Within ωB97M-V/SMD//B3LYP-D4, Ge–H bond scission by OH⁻(aq) in the GeH(GeH3)2-H cluster model of germanium (no further explicit waters, etchant at 1 mol/L, direct path with no adduct) (remark: this method missed its lab check; no saddle was found, so a constrained structure stands in for it; with so few waters the separated reactants lie too high, so the etchant seems too reactive) is found to have an electronic energy of the first transition state relative to the separated reactants (Ge-O forms and Ge-H breaks) of 54.8 kJ/mol.

the aqueous oxidation of the Ge-H bond of Ge(GeH3)F2-H (a cluster model of germanium) by HO2⁻ (3 further explicit waters, etchant at 1 mol/L, multistep oxidation) was studied in ωB97M-V/SMD//B3LYP-D4 (remark: this method missed its lab check; no saddle was found, so a constrained structure stands in for it), where its electronic energy of the first transition state relative to the separated reactants (Ge-O forms) equals -27.1 kJ/mol.

Within ωB97M-V/SMD//B3LYP-D4, the aqueous cleavage of the Ge-Ge bond of GeHF2-GeH3 (a cluster model of germanium) by HF2⁻ (3 further explicit waters, etchant at 1 mol/L, associative path) (remark: this method missed its lab check; no saddle was found, so a constrained structure stands in for it) is found to have an electronic energy of the first transition state relative to the separated reactants (Ge-F forms and H transfer) of -25.9 kJ/mol.

aqueous-phase oxidation by the HO2⁻ anion of the Ge–H bond in SiGe modeled as a Ge(SiH3)2(OH)–H cluster (3 more waters included explicitly, 1 mol dm⁻³ etchant, oxidation proceeds stepwise) was studied in ωB97M-V/SMD//B3LYP-D4 (remark: this method missed its lab check; no saddle was found, so a constrained structure stands in for it), where its electronic energy of the first transition state relative to the separated reactants (Ge-O forms) equals -25.7 kJ/mol.

Within ωB97M-V/SMD//B3LYP-D4, the SiHF2-GeH3 + HO2⁻ reaction in aqueous solution (Si–Ge bond oxidation, SiGe cluster model) (3 more waters included explicitly, 1 mol dm⁻³ etchant, oxidation proceeds stepwise) (remark: this method missed its lab check; no saddle was found, so a constrained structure stands in for it) is found to have an electronic energy of the first transition state relative to the separated reactants (Si-O forms) of -25.7 kJ/mol.

the aqueous cleavage of the Ge-Ge bond of GeH2(GeH3)-GeH3 (a cluster model of germanium) by water (helped by F⁻) (3 extra explicit H2O, [etchant] = 1 M, direct route, no adduct) was studied in ωB97M-V/SMD//B3LYP-D4 (remark: this method missed its lab check; no saddle was found, so a constrained structure stands in for it), where its electronic energy of the first transition state relative to the separated reactants (Ge-O forms, Ge-Ge breaks and H transfer) equals 102.6 kJ/mol.

Within ωB97M-V/SMD//B3LYP-D4, the aqueous cleavage of the Hf-O bond of Hf(OH)3-OTi(OH)3 (a cluster model of doped or mixed HfO2) by HF2⁻ (microsolvated by 3 extra waters, 1 mol/L etchant, metal binds the entering ligand first) (remark: this method missed its lab check; the vibrations don't confirm a saddle; includes the metal's uptake of water; the metal may hold too few waters; forms with a further bridge, which can be much lower, were left out) is found to have an electronic energy of the first transition state relative to the separated reactants (Hf-F forms) of -107.6 kJ/mol.

the aqueous cleavage of the Si-Si bond of Si(OH)3-SiH3 (a cluster model of silicon) by H3PO4 (3 further explicit waters, etchant at 1 mol/L, associative path) was studied in ωB97M-V/SMD//B3LYP-D4 (remark: this method missed its lab check; the vibrations don't confirm a saddle), where its electronic energy of the first transition state relative to the separated reactants (Si-O forms) equals -18.9 kJ/mol.

Within ωB97M-V/SMD//B3LYP-D4, the GeH2(SiH3)-SiH3 + HO2⁻ reaction in aqueous solution (Ge–Si bond oxidation, SiGe cluster model) (2 more waters included explicitly, 1 mol dm⁻³ etchant, oxidation proceeds stepwise) (remark: this method missed its lab check; the vibrations don't confirm a saddle) is found to have an electronic energy of the first transition state relative to the separated reactants (Si-O forms) of -22.4 kJ/mol.

Within ωB97M-V/SMD//B3LYP-D4, Ge-Ge scission by H2O(l) (Ge model cluster: GeH(GeH3)2-GeH3) (in neat water with 3 additional explicit waters, direct route without adduct formation) (remark: this method missed its lab check; no saddle was found, so a constrained structure stands in for it) is found to have an electronic energy of the first transition state relative to the separated reactants (Ge-O forms, Ge-Ge breaks and H transfer) of 142.5 kJ/mol.

Within ωB97M-V/SMD//B3LYP-D4, the splitting of the Si–Br bond in SiH(SiH3)2–Br (a cluster mimicking Si after halogen-based etching) by molecular water under aqueous conditions (associative pathway in pure water, 3 extra explicit H2O) (remark: this method missed its lab check; no saddle was found, so a constrained structure stands in for it) is found to have an electronic energy of the first transition state relative to the separated reactants (Si-O forms) of -18.9 kJ/mol.

Within ωB97M-V/SMD//B3LYP-D4, the oxidation of the germanium model compound Ge(GeH3)2F–GeH3 at its Ge–Ge bond by the HO2⁻ anion in water (3 more waters included explicitly, 1 mol dm⁻³ etchant, oxidation proceeds stepwise) (remark: this method missed its lab check; no saddle was found, so a constrained structure stands in for it) is found to have an electronic energy of the first transition state relative to the separated reactants (Ge-O forms) of -34.2 kJ/mol.

the cleavage of the Ge–Si bond by aqueous HF2⁻ in the GeF3-SiH3 cluster model of SiGe (microsolvated by 3 extra waters, 1 mol/L etchant, associative route) was studied in ωB97M-V/SMD//B3LYP-D4 (remark: this method missed its lab check; no saddle was found, so a constrained structure stands in for it), where its electronic energy of the first transition state relative to the separated reactants (Ge-F forms) equals -29.0 kJ/mol.

Within ωB97M-V/SMD//B3LYP-D4, the aqueous cleavage of the Ge-Si bond of GeF3-SiH3 (a cluster model of SiGe) by F⁻ (3 further explicit waters, etchant at 1 mol/L, associative path) (remark: this method missed its lab check; no saddle was found, so a constrained structure stands in for it) is found to have an electronic energy of the first transition state relative to the separated reactants (Ge-F forms) of -28.0 kJ/mol.

the wet-etch step in which H3PO4 in water breaks the Ge-O bond of GeF3-OSiH3 (cluster model of the oxide formed on SiGe) (microsolvated by 3 extra waters, 1 mol/L etchant, associative route) was studied in ωB97M-V/SMD//B3LYP-D4 (remark: this method missed its lab check; no saddle was found, so a constrained structure stands in for it), where its electronic energy of the first transition state relative to the separated reactants (Ge-O forms and H transfer) equals -32.1 kJ/mol.

Within ωB97M-V/SMD//B3LYP-D4, Ga–O bond scission in Ga(OH)2(H2O)–OIn(OH)2(H2O) (cluster model of In-, Ga-, Zn- or Sn-based oxides like IGZO or ITO) by HCl in water (3 additional explicit water molecules, 1 M preassociated etchant, incoming ligand binds to the metal first) (remark: this method missed its lab check; the vibrations don't confirm a saddle; includes the metal's uptake of water; the metal may hold too few waters; forms with a further bridge, which can be much lower, were left out) is found to have an electronic energy of the first transition state relative to the separated reactants (Ga-Cl forms) of -138.8 kJ/mol.

Within ωB97M-V/SMD//B3LYP-D4, the hydrolytic cleavage by H3O⁺(aq) of the Si–O bond in SiF3-OSi(NH2)3 (a molecular model of SiO_xN_y) (microsolvated by 3 extra waters, 1 mol/L etchant, associative route) (remark: this method missed its lab check; no saddle was found, so a constrained structure stands in for it) is found to have an electronic energy of the first transition state relative to the separated reactants (Si-O forms) of -68.7 kJ/mol.

the aqueous SiH2(GeH3)-GeH3 + HCl reaction (Si–Ge cleavage, SiGe cluster model) (extra explicit H2O: 3, etchant: 1 mol/L, preassociated, pathway: direct, no adduct) was studied in ωB97M-V/SMD//B3LYP-D4 (remark: this method missed its lab check; no saddle was found, so a constrained structure stands in for it), where its electronic energy of the first transition state relative to the separated reactants (Si-Cl forms and Si-Ge breaks) equals 83.6 kJ/mol.

Within ωB97M-V/SMD//B3LYP-D4, water-induced Si–Ge bond scission in aqueous SiH2(OH)-Ge(SiH3)3 (a molecular model of SiGe) (associative pathway in pure water, 3 extra explicit H2O) (remark: this method missed its lab check; the vibrations don't confirm a saddle) is found to have an electronic energy of the first transition state relative to the separated reactants (Si-O forms) of 5.4 kJ/mol.

the aqueous cleavage of the Si-Si bond of SiH(OSiH3)(SiH3)-SiH3 (a cluster model of silicon's native oxide) by F⁻ (microsolvated by 3 extra waters, 1 mol/L etchant, associative route) was studied in ωB97M-V/SMD//B3LYP-D4 (remark: this method missed its lab check; no saddle was found, so a constrained structure stands in for it), where its electronic energy of the first transition state relative to the separated reactants (Si-F forms) equals -22.1 kJ/mol, its electronic energy of the second transition state relative to the separated reactants (Si-Si breaks) equals -3.7 kJ/mol and its electronic energy of the third transition state relative to the separated reactants (Si-O forms) equals -3.2 kJ/mol.

Within ωB97M-V/SMD//B3LYP-D4, the aqueous cleavage of the Ge-H bond of Ge(GeH3)F2-H (a cluster model of germanium) by F⁻ (3 further explicit waters, etchant at 1 mol/L, associative path) (remark: this method missed its lab check; no saddle was found, so a constrained structure stands in for it) is found to have an electronic energy of the first transition state relative to the separated reactants (Ge-F forms) of -27.7 kJ/mol.

Within ωB97M-V/SMD//B3LYP-D4, the aqueous cleavage of the Si-Ge bond of SiHF2-GeH3 (a cluster model of SiGe) by F⁻ (3 further explicit waters, etchant at 1 mol/L, associative path) (remark: this method missed its lab check; no saddle was found, so a constrained structure stands in for it) is found to have an electronic energy of the first transition state relative to the separated reactants (Si-F forms) of -25.6 kJ/mol.

the bond-cleaving attack of water, assisted by H3PO4, on the Si–N bond of the SiON cluster model Si(OSiH3)(NH2)2-NHSiH3 in the aqueous phase (microsolvated by 3 extra waters, 1 mol/L etchant, associative route) was studied in ωB97M-V/SMD//B3LYP-D4 (remark: this method missed its lab check; no saddle was found, so a constrained structure stands in for it), where its electronic energy of the first transition state relative to the separated reactants (Si-O forms) equals -47.8 kJ/mol.

the aqueous cleavage of the Si-N bond of SiF3-N(SiH3)2 (a cluster model of silicon nitride) by NH2O⁻ (3 further explicit waters, etchant at 1 mol/L, associative path) was studied in ωB97M-V/SMD//B3LYP-D4 (remark: this method missed its lab check; no saddle was found, so a constrained structure stands in for it), where its electronic energy of the first transition state relative to the separated reactants (Si-N forms) equals -14.4 kJ/mol.

Within ωB97M-V/SMD//B3LYP-D4, the aqueous cleavage of the Si-O bond of SiH-O at a corner of the cage Si4O6, whose other corners bear H (a cluster model of hydrogen silsesquioxane) by HF2⁻ (microsolvated by 3 extra waters, 1 mol/L etchant, associative route) (remark: this method missed its lab check; no saddle was found, so a constrained structure stands in for it) is found to have an electronic energy of the first transition state relative to the separated reactants (Si-F forms) of -25.0 kJ/mol.